Simulation summary

HISS gives an O vacancy with added 2 F near the interface of orthorhombic Hf0.5Zr0.5O2(100) on amorphous Al2O3 (0.0 Å into the amorphous Al2O3 from interface 1) (remark: one site in one model; a metastable level in HSE06; includes a wider rearrangement of the stack; involves a charge at which the stack's own anions bond to each other; the same calculation in HSE06 missed its lab check) a transition level above valence band of orthorhombic Hf0.5Zr0.5O2 (+2/+1) of 2.43 eV.

hybrid DFT (HSE06) predicts that an O vacancy with 2 N in place of 2 O beside it near the interface of orthorhombic Hf0.5Zr0.5O2(100) on amorphous SiO2 (0.7 Å into the orthorhombic Hf0.5Zr0.5O2 from interface 1) (remark: one site in one model; involves a charge at which two N have bonded as N2 or its anion; the defect moves or rebonds away from this site; includes a wider rearrangement of the stack; its depth differs with its charge; this method missed its lab check) has a transition level above valence band of orthorhombic Hf0.5Zr0.5O2 (+6/+4) of 1.57 eV.